r2SCAN+rVV10 run on As2 Cl3 La4 (P3̄m1) finished: mean Bader atomic volume of lanthanum = 23.8 Å3, mean Bader atomic volume of arsenic = 34.0 Å3, mean Bader atomic volume of chlorine = 31.2 Å3
r2SCAN+U+rVV10 run on Br6 Cr1 Na2 Sn1 (P1) finished: mean Bader atomic volume of sodium = 9.6 Å3, mean Bader atomic volume of chromium = 12.8 Å3, mean Bader atomic volume of tin = 23.6 Å3, mean Bader atomic volume of bromine = 38.8 Å3